First-principles data

harmonic transition-state theory on optB88-vdW//rev-vdW-DF2 predicts that the elementary step IrCl(CO)$_{3}$* → Ir(CO)$_{3}$* + Cl* on B-covered Ir(111) with 21.3 preadsorbed B atoms per nm² (slab cell with a surface area of 1.03 nm²) (remark: the same calculation in rev-vdW-DF2 missed its lab check on clean surfaces' barriers; the surface itself rearranges; an adsorbed state may be short-lived; the layer rearranges into a higher form than its reference, and a lower one may exist; the search may have missed a lower arrangement of the layer; no saddle, as the path falls straight to the products; may be too fast, as any rise to the separated fragments isn't counted) has a log10 of the forward rate constant in s⁻¹ at 200 °C of 11.8, a log10 of the forward rate constant in s⁻¹ at 300 °C of 12.1 and a log10 of the forward rate constant in s⁻¹ at 400 °C of 12.3.
harmonic transition-state theory on RPBE//rev-vdW-DF2 gives the surface reaction cyclo[CCCH$_{2}$CHCCHCHCH](ads) → cyclo[CCCHCHCCHCHCH](ads) + H(ads) on Rh(100) a log10 of the forward rate constant in s⁻¹ at 200 °C of 3.1, a log10 of the forward rate constant in s⁻¹ at 300 °C of 4.9, a log10 of the forward rate constant in s⁻¹ at 400 °C of 6.1 and a lg(k$_{rev}$/s⁻¹) at 300 °C, site-normalised, unit coverages of 5.2.